## WSTe [R3m], at 4.5 GPa
PBEsol on HSE06 bands + SOC results
isotropically averaged electron mobility μ<sub>e</sub> at 300 K: 551.1 cm² V⁻¹ s⁻¹
300 K electron mobility parallel to the basal plane: 566.6 cm² V⁻¹ s⁻¹
electron mobility (∥ c, 300 K): 519.9 cm² V⁻¹ s⁻¹
directionally averaged hole mobility at 300 K: 243.9 cm² V⁻¹ s⁻¹
basal-plane μ<sub>p</sub> at 300 K: 304.6 cm² V⁻¹ s⁻¹
μ<sub>h</sub> (∥ c, 300 K): 122.7 cm² V⁻¹ s⁻¹